Simulation summary

r²SCAN+rVV10 shifted to the HSE06 gap run on Na2Pb(OH)6 (R-3) finished: RI (long-wavelength limit) = 1.69, high-frequency dielectric constant = 2.86, refractive index n (λ = 589 nm) = 1.73, optical anisotropy Δn in the long-wavelength limit = 0.048, double refraction for 589 nm light = 0.066, constringence = 28
r²SCAN+rVV10 shifted to the HSE06 gap run on CsCuPS3 (P2_1/c) finished: RI (long-wavelength limit) = 2.18, high-frequency dielectric constant = 4.74, refractive index n (λ = 589 nm) = 2.27, optical anisotropy Δn in the long-wavelength limit = 0.214, double refraction for 589 nm light = 0.250, constringence = 18
r²SCAN+SOC run on LiInNb3Cl9 (P-1) finished: SOC-corrected r2SCAN band gap = 1.01 eV
r²SCAN run on intermetallic VMnFe (P3m1) finished: small-sphere absorption in water over the 400–700 nm range = 10 μm²/μm³, small-sphere absorption in water over the 700–1350 nm range = 4.0 μm²/μm³
r²SCAN run on erbium rhenium carbide (Er2ReC2) (Pnma) finished: plasma frequency ωp = 2.66 eV, Fermi-surface rms average of vF = 3.36 ×10⁵ m/s, ρ·λ = 26.0 ×10⁻¹⁶ Ω m², lowest free-carrier plasma energy = 2.33 eV, maximum plasma frequency = 2.89 eV, ρλ along the most favorable axis = 21.1 ×10⁻¹⁶ Ω m²
r²SCAN+U+rVV10 run on potassium copper chromium chloride (KCuCrCl6) (C2) finished: electron DOS mass mde = 17 mₑ, Nc at 300 K = 1.8e+21 per cm³, energy of the next same-spin conduction band above the lowest conduction band = 1.34 eV, valence band DOS mass = 18 mₑ, effective valence band density of states (300 K) = 2e+21 per cm³, separation of the two highest valence bands in the VBM spin channel = 0.36 eV
r²SCAN run on La6Co3Zn (P21/m) finished: magnetization M = 0.09 μB per atom
r²SCAN run on zirconium tetrafluoride (ZrF4) (P2_1/c) finished: average atomic basin volume of zirconium from Bader analysis = 9.3 Å³, average atomic basin volume of fluorine from Bader analysis = 12.7 Å³